Ca5P8 (space group C2/m), lanthanum atom occupying a calcium lattice site (LaCa) (site 1 of 3), 1 in 10 / vdW-DF3-opt2 / ΔE_sub: 0.07 eV
Ru2NiAgAl6 (space group C2), mercury atom occupying an aluminum lattice site (HgAl) (site 4 of 6), 1 in 18 / r²SCAN / ΔE_sub: 2.05 eV
manganese mononitride (space group I4/mmm), phosphorus atom occupying a nitrogen lattice site (PN), 1 in 16 / rMS-RPBEl (remark: doubtful: it includes the strain energy of another functional's geometry) / ΔE_sub: 2.12 eV
ZrCrNi4 (space group F-43m), niobium atom occupying a zirconium lattice site (NbZr), 1 in 4 / r²SCAN (remark: not the ground state) / ΔE_sub: 0.81 eV
ordered Cd0.75Zn0.25S0.25Se0.75 (space group Amm2), aluminum atom occupying a zinc lattice site (AlZn), 1 in 4 / HSE (remark: doubtful: it includes the strain energy of another functional's geometry) / ΔE_sub: 0.76 eV
La2Ir4GeAs3 (space group P-4m2), gallium atom occupying a germanium lattice site (GaGe), 1 in 4 / PET-OMat-S (machine-learned potential) / ΔE_sub: 0.10 eV
MgLi3 (space group Pm-3m), lead atom occupying a lithium lattice site (PbLi), 1 in 24 / LDA (remark: doubtful) / ΔE_sub: -1.19 eV
NbMo2ReS8 (space group Pmm2), phosphorus atom occupying a sulfur lattice site (PS) (next to 1 Mo and 2 Re), 1 in 16 / HSE06+D3(BJ) / ΔE_sub: 0.21 eV
CuC2N3 (space group Cmcm), Sn substituting for Cu, 1 in 6 / r²SCAN+D3(BJ)-ATM (remark: doubtful: the cell isn't fully relaxed) / ΔE_sub: 1.49 eV
CaSnF6 (space group Fm-3m), In substituting for Sn, 1 in 4 / MACE-MPA-0 (machine-learned potential) / ΔE_sub: 2.69 eV
Hf2NbSb (space group P4/mmm), Zr substituting for Nb, 1 in 8 / HSE / ΔE_sub: 0.05 eV
Sc4Pt2NiZn (space group R-3m), Zr substituting for Sc (14-fold site), 1 in 16 / PET-OMAD-S (machine-learned potential) / ΔE_sub: 0.44 eV